ZnTi(BO3)2 [P21/c], Ti vacancy, in the growth that favours it most / r2SCAN with HSE06 band edges / defect formation energy with EF halfway between the VBM and CBM: 6.54 eV